Computed values

bilayer of GaSe-type GaInS2 (S-Ga-In-S from the bottom) on SnS2 in AbC BccB stacking, sites lettered from the bottom, anions in capitals, strained to a common lattice / rev-vdW-DF2 with spin-orbit coupling (remark: not checked against measurements) / valence band maximum relative to the vacuum above (at 0.28 of the way from Γ to K) -6.677 eV / share of the valence band maximum on layer 1 from the bottom 11 % / share of the valence band maximum on layer 2 from the bottom 89 % / conduction band minimum relative to the vacuum above (at M) -5.809 eV / share of the conduction band minimum on layer 1 from the bottom 97 % / share of the conduction band minimum on layer 2 from the bottom 3 %
stack of 6 WS2 monolayers in AbA CaC AbA BcB CaC AbA order, sites lettered from the bottom, anions in capitals / rev-vdW-DF2 with spin-orbit coupling (remark: not checked against measurements) / valence band maximum relative to the vacuum above (at Γ) -5.447 eV / share of the valence band maximum on layer 1 from the bottom 0.00 % / share of the valence band maximum on layer 2 from the bottom 2 % / share of the valence band maximum on layer 3 from the bottom 9 % / share of the valence band maximum on layer 4 from the bottom 29 % / share of the valence band maximum on layer 5 from the bottom 44 %
monolayer PtS2 on a polar monolayer of CuGaP2Se6, √3×√3 on 1×1 cells, rotated by 30°, the polar layer strained to fit, the polar layer's dipole away from PtS2, which lies on its side without the Cu / rev-vdW-DF2 with spin-orbit coupling (remark: not checked against measurements; the polarity is only the starting one, as the polar layer doesn't keep both) / valence band maximum relative to the vacuum above (at K in the supercell's folded zone) -5.478 eV / share of the valence band maximum on layer 1 from the bottom 98 % / share of the valence band maximum on layer 2 from the bottom 2 % / conduction band minimum relative to the vacuum above (at K in the supercell's folded zone) -4.882 eV / share of the conduction band minimum on layer 1 from the bottom 88 % / share of the conduction band minimum on layer 2 from the bottom 12 %
T-phase CdI2 homobilayer with parallel AA stacking, sites lettered from the bottom, anions in capitals / optB86b-vdW (remark: not checked against measurements) / valence band maximum relative to the vacuum above -6.357 eV / conduction band minimum relative to the vacuum above -4.086 eV
a parallel bilayer of CdI2-type ZnBr2 on ZrS2 in AbC BcA stacking, sites lettered from the bottom, anions in capitals, strained to a common lattice / optB86b-vdW (remark: not checked against measurements) / valence band maximum relative to the vacuum above -6.552 eV / conduction band minimum relative to the vacuum above -5.360 eV
GaSe-type Ga2SeTe bilayer in AbbA CbbC stacking with the layers facing each other through their Te planes, each layer Te-Ga-Ga-Se from the interface outward, sites lettered from the bottom, anions in capitals / HSE06 on r²SCAN+rVV10 geometries (remark: not checked against measurements) / valence band maximum relative to the vacuum above (at 0.19 of the way from Γ to K) -5.845 eV / share of the valence band maximum on layer 1 from the bottom 50 % / share of the valence band maximum on layer 2 from the bottom 50 % / conduction band minimum relative to the vacuum above (at Γ) -3.962 eV / share of the conduction band minimum on layer 1 from the bottom 50 % / share of the conduction band minimum on layer 2 from the bottom 50 %
bilayer of CdI2-type ZnBr2 on ZrSe2 with parallel layers in AbC/BcA stacking, sites lettered from the bottom, anions in capitals, strained to a common lattice / HSE06 on r²SCAN+rVV10 geometries (remark: not checked against measurements) / valence band maximum relative to the vacuum above (at Γ) -6.072 eV / share of the valence band maximum on layer 1 from the bottom 100 % / share of the valence band maximum on layer 2 from the bottom 0.00 % / conduction band minimum relative to the vacuum above (at M) -4.985 eV / share of the conduction band minimum on layer 1 from the bottom 100 % / share of the conduction band minimum on layer 2 from the bottom 0.00 %
a bilayer of SnSSe (S-Sn-Se from the bottom) on SnSSe (Se-Sn-S from the bottom) in AcB CaB stacking, sites lettered from the bottom, anions in capitals / optB86b-vdW (remark: not checked against measurements) / valence band maximum relative to the vacuum above -6.125 eV / conduction band minimum relative to the vacuum above -5.367 eV
antiparallel bilayer of H-WTe2 on PtS2 in AbC BaB stacking, sites lettered from the bottom, anions in capitals, strained to a common lattice / r²SCAN+rVV10 (remark: not checked against measurements) / valence band maximum relative to the vacuum above (at K) -4.873 eV / share of the valence band maximum on layer 1 from the bottom 2 % / share of the valence band maximum on layer 2 from the bottom 98 % / conduction band minimum relative to the vacuum above (at 0.70 of the way from Γ to K) -4.418 eV / share of the conduction band minimum on layer 1 from the bottom 97 % / share of the conduction band minimum on layer 2 from the bottom 3 %
bilayer of α-In2Se3-type Al2Te3 (fourfold side up) on α-In2Se3-type Al2Te3 (fourfold side down) in AbBcA BcAaB stacking, sites lettered from the bottom, anions in capitals / r²SCAN+rVV10 (remark: not checked against measurements) / valence band maximum relative to the vacuum above (at 0.30 of the way from Γ to M) -4.401 eV / share of the valence band maximum on layer 1 from the bottom 50 % / share of the valence band maximum on layer 2 from the bottom 50 % / conduction band minimum relative to the vacuum above (at 0.87 of the way from Γ to M) -3.324 eV / share of the conduction band minimum on layer 1 from the bottom 50 % / share of the conduction band minimum on layer 2 from the bottom 50 %
a bilayer of GaSe-type Ga2SeTe (Se-Ga-Ga-Te from the bottom) on SnSe2 in AbC BaaB stacking, sites lettered from the bottom, anions in capitals, strained to a common lattice / rev-vdW-DF2 with spin-orbit coupling (remark: not checked against measurements; rough, as the gap is nearly or fully closed) / valence band maximum relative to the vacuum above (at Γ) -4.791 eV / share of the valence band maximum on layer 1 from the bottom 0.00 % / share of the valence band maximum on layer 2 from the bottom 100 % / conduction band minimum relative to the vacuum above (at M) -4.968 eV / share of the conduction band minimum on layer 1 from the bottom 98 % / share of the conduction band minimum on layer 2 from the bottom 2 %
antiparallel ZnBr2 bilayer built from CdI2-type layers, AbC AcB stacked, sites lettered from the bottom, anions in capitals / optB86b-vdW (remark: not checked against measurements) / valence band maximum relative to the vacuum above -7.066 eV / conduction band minimum relative to the vacuum above -3.774 eV
monolayer α-In2Se3-type AlInTe3 whose planes run Te, Al, Te, In, Te from the bottom, the polar form is the one with its fourfold metal below, in the reversed form with its fourfold metal above, on the polar form's lattice / LDA (remark: not checked against measurements) / valence band maximum relative to the vacuum above -4.827 eV / conduction band minimum relative to the vacuum above -3.897 eV
a bilayer of GaSe-type GaInS2 (S-In-Ga-S from the bottom) on ZrS2 in AbC AccA stacking, sites lettered from the bottom, anions in capitals, strained to a common lattice / rev-vdW-DF2 with spin-orbit coupling (remark: not checked against measurements) / valence band maximum relative to the vacuum above (at 0.24 of the way from Γ to K) -6.207 eV / share of the valence band maximum on layer 1 from the bottom 34 % / share of the valence band maximum on layer 2 from the bottom 66 % / conduction band minimum relative to the vacuum above (at M) -5.088 eV / share of the conduction band minimum on layer 1 from the bottom 99 % / share of the conduction band minimum on layer 2 from the bottom 1 %
bilayer of GaSe-type Ga2SeTe (Te-Ga-Ga-Se from the bottom) on ZrSe2 in AbC BaaB stacking, sites lettered from the bottom, anions in capitals, strained to a common lattice / rev-vdW-DF2 (remark: not checked against measurements; rough, as the gap is nearly or fully closed) / valence band maximum relative to the vacuum above -5.297 eV / conduction band minimum relative to the vacuum above -5.315 eV
ZrSSe-on-ZrS2 bilayer, AbC AbC stacked, with the ZrSSe layer ordered Se-Zr-S upward, sites lettered from the bottom, anions in capitals, strained to a common lattice / optB86b-vdW (remark: not checked against measurements) / valence band maximum relative to the vacuum above -5.913 eV / conduction band minimum relative to the vacuum above -5.430 eV
In2Te3/In2Te3 bilayer with α-In2Se3-type layers, sixfold sides facing each other and stacking sequence AbBcA BaCcB, sites lettered from the bottom, anions in capitals / rev-vdW-DF2 (remark: not checked against measurements; a layer's own planes slip at some shifts, so it may keep its form only by symmetry) / valence band maximum relative to the vacuum above -4.689 eV / conduction band minimum relative to the vacuum above -4.377 eV
an SnS-type monolayer of SiS, relaxed from a polar start / GGA-PBEsol (remark: not checked against measurements; another form is lower than the polar one) / valence band maximum relative to the vacuum above -5.310 eV / conduction band minimum relative to the vacuum above -4.138 eV
a 6-layer stack of WSe2 in AbA BcB CaC AbA CaC AbA stacking, sites lettered from the bottom, anions in capitals / r²SCAN+rVV10 (remark: not checked against measurements) / valence band maximum relative to the vacuum above (at Γ) -5.086 eV / share of the valence band maximum on layer 1 from the bottom 1 % / share of the valence band maximum on layer 2 from the bottom 6 % / share of the valence band maximum on layer 3 from the bottom 24 % / share of the valence band maximum on layer 4 from the bottom 40 % / share of the valence band maximum on layer 5 from the bottom 24 %
5-layer stack of InSe in AbbA BccB CaaC BccB CaaC stacking, sites lettered from the bottom, anions in capitals / LDA (remark: not checked against measurements) / valence band maximum relative to the vacuum above -5.501 eV / conduction band minimum relative to the vacuum above -4.913 eV
a bilayer of MoSiGeN4 (N-Ge-N-Mo-N-Si-N from the bottom) on MoSi2N4 in AbBcBbA CbBaBbC stacking, sites lettered from the bottom, anions in capitals, strained to a common lattice / r²SCAN+rVV10 (remark: not checked against measurements) / valence band maximum relative to the vacuum above (at Γ) -4.822 eV / share of the valence band maximum on layer 1 from the bottom 98 % / share of the valence band maximum on layer 2 from the bottom 2 % / conduction band minimum relative to the vacuum above (at K) -3.679 eV / share of the conduction band minimum on layer 1 from the bottom 0.00 % / share of the conduction band minimum on layer 2 from the bottom 100 %
In2S3/In2S3 bilayer with α-In2Se3-type layers, sixfold sides facing each other and stacking sequence AbBcA BaCcB, at -2% biaxial strain, sites lettered from the bottom, anions in capitals / r²SCAN+rVV10 (remark: not checked against measurements; a layer's own planes slip at some shifts, so it may keep its form only by symmetry) / valence band maximum relative to the vacuum above (at 0.17 of the way from Γ to M) -5.592 eV / share of the valence band maximum on layer 1 from the bottom 50 % / share of the valence band maximum on layer 2 from the bottom 50 % / conduction band minimum relative to the vacuum above (at Γ) -4.056 eV / share of the conduction band minimum on layer 1 from the bottom 51 % / share of the conduction band minimum on layer 2 from the bottom 49 %
AbC AbC stacking configuration of the parallel MgCl2-on-ZrS2 bilayer, sites lettered from the bottom, anions in capitals, strained to a common lattice / r²SCAN+rVV10 (remark: not checked against measurements) / valence band maximum relative to the vacuum above (at Γ) -6.680 eV / share of the valence band maximum on layer 1 from the bottom 100 % / share of the valence band maximum on layer 2 from the bottom 0.00 % / conduction band minimum relative to the vacuum above (at M) -5.226 eV / share of the conduction band minimum on layer 1 from the bottom 100 % / share of the conduction band minimum on layer 2 from the bottom 0.00 %
a CuInP2S6-type monolayer of CuGaP2Se6, relaxed from a polar start, dipole pointing up / LDA (remark: not checked against measurements; another form is lower than the polar one) / valence band maximum relative to the vacuum above -5.488 eV / conduction band minimum relative to the vacuum above -4.581 eV